First-principles data

nonpolar orthorhombic Pbcn polymorph of HfO$_2$ at an Sn cation fraction of 18.8%, stress-free, Hf$_{26}$Sn$_6$O$_{64}$ SQS supercell, one configuration by r2SCAN+rVV10 -> mean Bader charge of Sn 2.62 e, mean Bader charge of Hf 2.74 e, mean Bader charge of O -1.36 e
baddeleyite-type (P21/c) ZrO$_2$ with Sn substituting 3.12% of the cations and uncompensated vacancies on 3.12% of the O sites, stress-free, Zr$_{31}$SnO$_{62}$ SQS supercell, one configuration by r2SCAN+rVV10 -> mean Bader charge of Sn 0.45 e, mean Bader charge of Zr 2.67 e, mean Bader charge of O -1.34 e
nonpolar orthorhombic Pbcn polymorph of ZrO$_2$ at an Sn cation fraction of 37.5%, stress-free, Zr$_{20}$Sn$_{12}$O$_{64}$ SQS supercell, one configuration by r2SCAN+rVV10 -> mean Bader charge of Sn 2.61 e, mean Bader charge of Zr 2.71 e, mean Bader charge of O -1.33 e
Sn-substituted ZrO$_2$ with the tetragonal P42/nmc structure and an Sn cation fraction of 18.8%, stress-free, Zr$_{26}$Sn$_6$O$_{64}$ SQS supercell, one configuration by r2SCAN+rVV10 -> mean Bader charge of Sn 2.59 e, mean Bader charge of Zr 2.70 e, mean Bader charge of O -1.34 e